Within r2SCAN+rVV10, scandium sesquiselenide [Fddd] is found to have a shear modulus of elasticity of 37 GPa and an E-modulus of 90 GPa.
Within r2SCAN meta-GGA, Li2HgAl2S5 [C2221] is found to have a shear modulus of elasticity of 23 GPa and an E-modulus of 60 GPa.
CaLa2O2 [I4/mmm] was studied in r2SCAN meta-GGA, where its shear modulus of elasticity equals 19 GPa and its E-modulus equals 46 GPa.
Within r2SCAN meta-GGA, AgLaO7Ta2 [P4122] is found to have a shear modulus of elasticity of 91 GPa and an E-modulus of 234 GPa.
LuN2Zr [R-3m] was studied in r2SCAN meta-GGA, where its shear modulus of elasticity equals 169 GPa and its E-modulus equals 407 GPa.
Within r2SCAN+rVV10, GeNi2Zn3 [Fd-3m] is found to have a shear modulus of elasticity of 56 GPa and an E-modulus of 149 GPa.
Ca3CdS4 [Pm-3m] was studied in r2SCAN meta-GGA, where its shear modulus of elasticity equals 41 GPa and its E-modulus equals 101 GPa.
Within r2SCAN meta-GGA, Fe3NiAl4 [P4/mmm] is found to have a shear modulus of elasticity of 96 GPa and an E-modulus of 230 GPa.
Within r2SCAN meta-GGA, scandium monosilicide [Pnma] is found to have a shear modulus of elasticity of 80 GPa and an E-modulus of 193 GPa.
Within r2SCAN meta-GGA, AsCTh2 [R-3m] is found to have a shear modulus of elasticity of 67 GPa and an E-modulus of 171 GPa.
CaMgO4Ti [Pnma] was studied in r2SCAN meta-GGA, where its shear modulus of elasticity equals 50 GPa and its E-modulus equals 128 GPa.
Within GGA-PBEsol, Cu2NiSr3 [Cmcm] is found to have a shear modulus of elasticity of 18 GPa and an E-modulus of 45 GPa.
Within GGA-PBEsol, Ni4Ga3Sn2 [I4/mmm] is found to have a shear modulus of elasticity of 25 GPa and an E-modulus of 68 GPa.
Within r2SCAN meta-GGA, Al35CmN36 [P3m1] is found to have a shear modulus of elasticity of 123 GPa and an E-modulus of 308 GPa.
Within r2SCAN meta-GGA, Au2CTi2 [P-3m1] is found to have a shear modulus of elasticity of 54 GPa and an E-modulus of 146 GPa.
F6GeYb [R-3] was studied in r2SCAN meta-GGA, where its shear modulus of elasticity equals 17 GPa and its E-modulus equals 33 GPa.
Within r2SCAN+rVV10, Al2GaGeIr4Rb [P4/nmm] is found to have a shear modulus of elasticity of 36 GPa and an E-modulus of 87 GPa.
AlCo3Fe5Zr3 [R3m] was studied in r2SCAN meta-GGA, where its shear modulus of elasticity equals 75 GPa and its E-modulus equals 191 GPa.
Within r2SCAN meta-GGA, zinc carbodiimide [I-42d] is found to have a shear modulus of elasticity of 24 GPa and an E-modulus of 65 GPa.
Within r2SCAN+rVV10, AgK3Se [Pnma] is found to have a shear modulus of elasticity of 4 GPa and an E-modulus of 10 GPa.
Ag13Te [Cmcm] was studied in r2SCAN+rVV10, where its shear modulus of elasticity equals 24 GPa and its E-modulus equals 66 GPa.
Be12Hf13Te12 [Pmmn] was studied in r2SCAN+rVV10, where its shear modulus of elasticity equals 37 GPa and its E-modulus equals 92 GPa.
GdHf6NbO16 [P1] was studied in r2SCAN meta-GGA, where its shear modulus of elasticity equals 91 GPa and its E-modulus equals 230 GPa.
MgO8PtV2 [C2/m] was studied in r2SCAN+U, where its shear modulus of elasticity equals 50 GPa and its E-modulus equals 126 GPa.
Within r2SCAN meta-GGA, Ru7Ta18 [I4/mmm] is found to have a shear modulus of elasticity of 97 GPa and an E-modulus of 256 GPa.
Within r2SCAN meta-GGA, ScH2Br [Pca21] is found to have a shear modulus of elasticity of 17 GPa and an E-modulus of 42 GPa.
Pb2Hf4O11 [P-1] was studied in r2SCAN meta-GGA, where its shear modulus of elasticity equals 49 GPa and its E-modulus equals 128 GPa.
Li2Sc2W3TeO16 [P2] was studied in r2SCAN meta-GGA, where its shear modulus of elasticity equals 56 GPa and its E-modulus equals 146 GPa.
Within r2SCAN meta-GGA, CsDySe3Zn [Cmcm] is found to have a shear modulus of elasticity of 17 GPa and an E-modulus of 42 GPa.
Within r2SCAN+U, AlCdO2 [R-3m] is found to have a shear modulus of elasticity of 55 GPa and an E-modulus of 147 GPa.
Within r2SCAN meta-GGA, BaAu2GeS4 [I222] is found to have a shear modulus of elasticity of 11 GPa and an E-modulus of 30 GPa.
boron monoarsenide [P63mc] was studied in r2SCAN meta-GGA, where its shear modulus of elasticity equals 138 GPa and its E-modulus equals 312 GPa. Experiment gives BAs (cubic, F-43m) a shear modulus of 128 GPa and a Young's modulus of 388 GPa (single crystal).